DFT results

| Crystal | Space group | System | Method | Ionization potential [eV] |
|---|---|---|---|---|
| orthorhombic Ba(NO3)Cl (100) surface | Pnma | top layer O, then half a layer of N, 2 O, Cl and Ba, from the bulk band edges | r²SCAN | 8.4 |
| tetragonal Ti2Pt2GaBi (101) surface | I-42d | top layer half a layer of Pt, then TiBi, from the bulk band edges | HSE06 | 4.6 |
| monoclinic Sr2Co2O5 (010) surface | Cc | top layer 2 O, then O, from the bulk band edges | r²SCAN | 5.0 |
| CuMg2O3 | C2/m | (001) surface, ending in Mg over O, from the bulk band edges | HSE06 | 4.9 |